Computed values

With rev-vdW-DF2, we obtain for an ordered monolayer of the phosphonic acid C6H2F5O3P (R-PO(OH)2 → RPO3H* + ½ H2, R = pentafluorophenyl) on bare Ag(111) (3.47 molecules per nm², 2 per cell) (remark: this kind of calculation missed its lab check; such changes were mostly too negative) a change in work function on coating of 1.09 eV. Calculations on an ordered monolayer of the thiol C10H5F17S (R-SH → RS* + ½ H2, R = 1H,1H,2H,2H-perfluorodecyl) on adsorbate-free Re(0001) surface (molecules packed at 3.05 per nm², 1 to a cell) with rev-vdW-DF2 (remark: this kind of calculation missed its lab check; such changes were mostly too negative) yield a change in work function on coating of -0.25 eV. Calculations on an ordered monolayer of the sulfonic acid C6H6O3S (R-SO3H → RSO3* + ½ H2, R = phenyl) on adsorbate-free Ta(110) surface (molecules packed at 4.35 per nm², 2 to a cell) with BEEF-vdW on rev-vdW-DF2 geometries (remark: this kind of calculation missed its lab check; such changes were mostly too negative; its size may be too small, as electrons may leak into the layer) yield a change in work function on coating of -3.00 eV. Calculations on an ordered monolayer of the phosphonic acid C6H7O3P (R-PO(OH)2 → RPO3H* + ½ H2, R = phenyl) on bare Pd(111) (5.09 molecules per nm², 2 per cell) with r2SCAN+rVV10 on rev-vdW-DF2 geometries (remark: this kind of calculation missed its lab check; r2SCAN+rVV10's magnetism here may be an artefact; such changes were mostly too negative; without spin, though the layer may be magnetic) yield a change in work function on coating of -1.83 eV. Calculations on an ordered monolayer of the amine C10H6F17N (R-NH2 → RNH2*, R = 1H,1H,2H,2H-perfluorodecyl) on uncoated GaN(10-10) substrate (molecules packed at 2.03 per nm², 1 to a cell) with optB88-vdW on rev-vdW-DF2 geometries (remark: this kind of calculation missed its lab check; such changes were mostly too negative; protons moved, so the layer isn't quite the equation's product) yield a change in work function on coating (the step in the vacuum level, with no band bending) of -0.31 eV. Calculations on an ordered monolayer of the alkyne C10H18 (R-C≡CH → RCC* + ½ H2, R = octyl) on adsorbate-free Al(111) surface (molecules packed at 3.63 per nm², 1 to a cell) with BEEF-vdW on rev-vdW-DF2 geometries (remark: this kind of calculation missed its lab check; such changes were mostly too negative; a thicker slab binds a little more weakly) yield a change in work function on coating of -1.17 eV. With r2SCAN+rVV10 on rev-vdW-DF2 geometries, we obtain for an ordered monolayer of the thiol C4H10S (R-SH → RS* + H*, R = butyl, H* on a surface anion) on bare monoclinic ZrO2(-111) (4.51 molecules per nm², 2 per cell) (remark: this kind of calculation missed its lab check; such changes were mostly too negative; protons moved, so the layer isn't quite the equation's product) a change in work function on coating (the step in the vacuum level, with no band bending) of -1.38 eV. With r2SCAN+rVV10 on rev-vdW-DF2 geometries, we obtain for an ordered monolayer of the carboxylic acid C13H10O2 (R-COOH → RCOO* + H*, R = biphenyl-4-yl, H* on a surface anion) on bare monoclinic HfO2(001) (3.79 molecules per nm², 2 per cell) (remark: this kind of calculation missed its lab check; such changes were mostly too negative; the surface may rebuild to a lower form; includes a rearrangement of the surface) a change in work function on coating (the step in the vacuum level, with no band bending) of -2.49 eV. With r2SCAN+rVV10 on rev-vdW-DF2 geometries, we obtain for an ordered monolayer of the thiol C11H24S (R-SH → RS* + ½ H2, R = undecyl) on adsorbate-free Ir(111) surface (molecules packed at 4.49 per nm², 2 to a cell) (remark: this kind of calculation missed its lab check; such changes were mostly too negative) a change in work function on coating of -2.07 eV. With r2SCAN+rVV10 on rev-vdW-DF2 geometries, we obtain for an ordered monolayer of the phosphonic acid C11H23O3P (R-PO(OH)2 → RPO3H* + H*, R = undec-10-enyl, H* on a surface anion) on bare anatase TiO2(101) (2.58 molecules per nm², 1 per cell) (remark: this kind of calculation missed its lab check; such changes were mostly too negative) a change in work function on coating (the step in the vacuum level, with no band bending) of -1.24 eV. Calculations on an ordered monolayer of the thiol C8H18S (R-SH → RS* + ½ H2, R = octyl) on adsorbate-free Ni(111) surface (molecules packed at 5.5 per nm², 2 to a cell) with optB88-vdW on rev-vdW-DF2 geometries (remark: this kind of calculation missed its lab check; such changes were mostly too negative; noisy by about 0.05 eV) yield a change in work function on coating of -1.77 eV. Calculations on an ordered monolayer of the thiol C6H6S (R-SH → RS* + ½ H2, R = phenyl) on adsorbate-free Rh(111) surface (molecules packed at 4.02 per nm², 2 to a cell) with BEEF-vdW on rev-vdW-DF2 geometries (remark: this kind of calculation missed its lab check; such changes were mostly too negative; a ring has leant over, and binds through its carbons) yield a change in work function on coating of -1.70 eV. With r2SCAN+rVV10 on rev-vdW-DF2 geometries, we obtain for an ordered monolayer of the alcohol C12H26O (R-OH → RO* + H*, R = dodecyl, H* on a surface anion) on bare tetragonal SrTiO3(001), TiO2-ended (4.95 molecules per nm², 3 per cell) (remark: this kind of calculation missed its lab check; such changes were mostly too negative; protons moved, so the layer isn't quite the equation's product) a change in work function on coating (the step in the vacuum level, with no band bending) of -1.07 eV. With r2SCAN+rVV10 on rev-vdW-DF2 geometries, we obtain for an ordered monolayer of the carboxylic acid C7H5F9O2 (R-COOH → RCOO* + H*, R = 1H,1H,2H,2H-perfluorohexyl, H* on a surface anion) on clean wurtzite ZnO(10-10) (molecules packed at 2.98 per nm², 1 to a cell) (remark: this kind of calculation missed its lab check; such changes were mostly too negative) a change in work function on coating (the step in the vacuum level, with no band bending) of 0.51 eV. With BEEF-vdW on rev-vdW-DF2 geometries, we obtain for an ordered monolayer of the sulfonic acid C18H38O3S (R-SO3H → RSO3* + H*, R = octadecyl, H* on a surface anion) on pristine (110) surface of rutile GeO₂ (molecules packed at 4.2 per nm², 3 to a cell) (remark: this kind of calculation missed its lab check; sensitive to the slab's thickness; such changes were mostly too negative; not every molecule is bonded to the surface; protons moved, so the layer isn't quite the equation's product) a change in work function on coating (the step in the vacuum level, with no band bending) of -2.15 eV. Calculations on an ordered monolayer of the phosphonic acid C6H7O3P (R-PO(OH)2 → RPO3* + H2, R = phenyl) on bare Pt(111) (3.75 molecules per nm², 1 per cell) with rev-vdW-DF2 (remark: this kind of calculation missed its lab check; such changes were mostly too negative) yield a change in work function on coating of -1.71 eV. With r2SCAN+rVV10 on rev-vdW-DF2 geometries, we obtain for an ordered monolayer of the thiol C11H24OS (R-SH → RS* + H*, R = 11-hydroxyundecyl, H* on a surface anion) on uncoated AlN(10-10) substrate (molecules packed at 2.59 per nm², 2 to a cell) (remark: this kind of calculation missed its lab check; such changes were mostly too negative) a change in work function on coating (the step in the vacuum level, with no band bending) of -0.95 eV. With optB88-vdW on rev-vdW-DF2 geometries, we obtain for an ordered monolayer of the phosphonic acid C11H26NO3P (R-PO(OH)2 → RPO3H* + H*, R = 11-aminoundecyl, H* on a surface anion) on bare rutile SnO2(110) (3.11 molecules per nm², 2 per cell) (remark: this kind of calculation missed its lab check; sensitive to the slab's thickness; such changes were mostly too negative; a proton has passed between the heads, so the equation gives their average form) a change in work function on coating (the step in the vacuum level, with no band bending) of -1.36 eV. With rev-vdW-DF2, we obtain for an ordered monolayer of the thiol C4H10S (R-SH → RS* + ½ H2, R = butyl) on uncoated ZrN(100) substrate (molecules packed at 4.77 per nm², 1 to a cell) (remark: this kind of calculation missed its lab check; such changes were mostly too negative) a change in work function on coating of 0.87 eV. Calculations on an ordered monolayer of the aminosilane C14H16F17NSi (O-H* + R-SiMe2(NMe2) → O-SiMe2R* + HNMe2, R = 1H,1H,2H,2H-perfluorodecyl) on α-quartz SiO2(10-10) with 7.6 vicinal silanols per nm² (2.55 molecules per nm², 2 per cell) with rev-vdW-DF2 (remark: this kind of calculation missed its lab check; such changes were mostly too negative) yield a change in work function on coating (the step in the vacuum level, with no band bending) of 0.15 eV. With r2SCAN+rVV10 on rev-vdW-DF2 geometries, we obtain for an ordered monolayer of the sulfonic acid C4H10O3S (R-SO3H → RSO3* + H*, R = butyl, H* on a surface anion) on bare β-Ga2O3(010) (2.91 molecules per nm², 2 per cell) (remark: this kind of calculation missed its lab check; such changes were mostly too negative) a change in work function on coating (the step in the vacuum level, with no band bending) of -0.45 eV. Calculations on an ordered monolayer of the alkene C6H12 (C-H* + R-CH=CH2 → C-CH2CH2R*, R = butyl) on H-terminated diamond(111), with one H on each top C atom (molecules packed at 5.21 per nm², 2 to a cell) with BEEF-vdW on rev-vdW-DF2 geometries (remark: this kind of calculation missed its lab check; such changes were mostly too negative) yield a change in work function on coating (the step in the vacuum level, with no band bending) of -0.43 eV. With rev-vdW-DF2, we obtain for an ordered monolayer of the carboxylic acid C12H24O3 (R-COOH → RCOO* + ½ H2, R = 11-hydroxyundecyl) on uncoated RuAl(110) substrate (molecules packed at 3.99 per nm², 1 to a cell) (remark: this kind of calculation missed its lab check; r2SCAN+rVV10's magnetism here may be an artefact; such changes were mostly too negative) a change in work function on coating of -1.09 eV. With BEEF-vdW on rev-vdW-DF2 geometries, we obtain for an ordered monolayer of the carboxylic acid C13H23F3O2 (R-COOH → RCOO* + ½ H2, R = 12,12,12-trifluorododecyl) on adsorbate-free Cu(100) surface (molecules packed at 3.16 per nm², 1 to a cell) (remark: this kind of calculation missed its lab check; such changes were mostly too negative) a change in work function on coating of -0.03 eV. Calculations on an ordered monolayer of the amine C8H19N (R-NH2 → RNH2*, R = octyl) on adsorbate-free Ti(0001) surface (molecules packed at 4.49 per nm², 1 to a cell) with optB88-vdW on rev-vdW-DF2 geometries (remark: this kind of calculation missed its lab check; r2SCAN+rVV10's magnetism here may be an artefact; such changes were mostly too negative; noisy by about 0.05 eV; without spin, though the layer may be magnetic) yield a change in work function on coating of -2.72 eV. Calculations on an ordered monolayer of the phosphonic acid C10H6F17O3P (R-PO(OH)2 → RPO3H* + ½ H2, R = 1H,1H,2H,2H-perfluorodecyl) on adsorbate-free Co(0001) surface (molecules packed at 2.72 per nm², 1 to a cell) with optB88-vdW on rev-vdW-DF2 geometries (remark: this kind of calculation missed its lab check; such changes were mostly too negative; noisy by about 0.05 eV) yield a change in work function on coating of -0.76 eV. With BEEF-vdW on rev-vdW-DF2 geometries, we obtain for an ordered monolayer of the amine C12H27N (R-NH2 → RNH2*, R = dodecyl) on bare MgO(100) (4.55 molecules per nm², 2 per cell) (remark: this kind of calculation missed its lab check; such changes were mostly too negative) a change in work function on coating (the step in the vacuum level, with no band bending) of -1.48 eV. Calculations on an ordered monolayer of the carboxylic acid C9H18O2 (R-COOH → RCOO* + ½ H2, R = octyl) on adsorbate-free Nb(110) surface (molecules packed at 4.34 per nm², 1 to a cell) with r2SCAN+rVV10 on rev-vdW-DF2 geometries (remark: this kind of calculation missed its lab check; such changes were mostly too negative; a carboxylate has bent over, and binds through its carbon too) yield a change in work function on coating of -1.37 eV. Calculations on an ordered monolayer of the phosphonic acid C6H6F9O3P (R-PO(OH)2 → RPO3H* + ½ H2, R = 1H,1H,2H,2H-perfluorohexyl) on uncoated TiN(100) substrate (molecules packed at 3.74 per nm², 2 to a cell) with r2SCAN+rVV10 on rev-vdW-DF2 geometries (remark: this kind of calculation missed its lab check; such changes were mostly too negative) yield a change in work function on coating of 2.31 eV. With BEEF-vdW on rev-vdW-DF2 geometries, we obtain for an ordered monolayer of the amine C10H6F17N (R-NH2 → RNH2*, R = 1H,1H,2H,2H-perfluorodecyl) on adsorbate-free Ru(0001) surface (molecules packed at 2.65 per nm², 1 to a cell) (remark: this kind of calculation missed its lab check; such changes were mostly too negative) a change in work function on coating of -1.19 eV. Calculations on an ordered monolayer of the thiol C11H22S (R-SH → RS* + ½ H2, R = undec-10-enyl) on adsorbate-free Au(111) surface (molecules packed at 5.49 per nm², 2 to a cell) with optB88-vdW on rev-vdW-DF2 geometries (remark: this kind of calculation missed its lab check; without the metal adatoms that real thiolates bind; such changes were mostly too negative; noisy by about 0.05 eV; without the herringbone reconstruction) yield a change in work function on coating of -1.10 eV. With optB88-vdW on rev-vdW-DF2 geometries, we obtain for an ordered monolayer of the phosphonic acid C6H2F5O3P (R-PO(OH)2 → RPO3H* + ½ H2, R = pentafluorophenyl) on adsorbate-free Mo(110) surface (molecules packed at 4.09 per nm², 2 to a cell) (remark: this kind of calculation missed its lab check; such changes were mostly too negative; noisy by about 0.05 eV) a change in work function on coating of -0.73 eV.